adsorbed BCl₃ on Mo(110) | r2SCAN+rVV10//rev-vdW-DF2 (remark: the same calculation in rev-vdW-DF2 missed its lab check on binding energies) | harmonic free energy of adsorption at 10 Pa (200 °C) -1.14 eV | harmonic free energy of adsorption at 10 Pa (300 °C) -0.89 eV | harmonic free energy of adsorption at 10 Pa (400 °C) -0.64 eV